Simulation summary

1. α-cristobalite SiO2(101) at a single-silanol coverage of 4.9 groups/nm², etch step (*O)3SiF + CF4(g) → (*O)2SiF2 + *OCF3 (CF4 breaking the Si-O back bond), simulation cell of 1.63 nm²: r²SCAN+rVV10 (remark: charges from the smooth valence density) QTAIM charge of the reacting Si atom in the transition state 3.28 e, QTAIM charge of the reacting O atom in the transition state -1.53 e, QTAIM charge of the reacting C atom in the transition state 2.58 e, QTAIM charge of the reacting F atom in the transition state -0.81 e